Simulation summary

HfInNTi (space group P-3m1)
functional: BEEF-vdW
density of electronic states g(E) within roughly 0.2 eV on either side of the Fermi level: 0.434 states/eV per atom

IrLaMgSi2 (space group I-4m2), (100) facet, 6.2 Å film
functional: N12
density of electronic states g(E) within roughly 0.2 eV on either side of the Fermi level: 0.700 states/eV per atom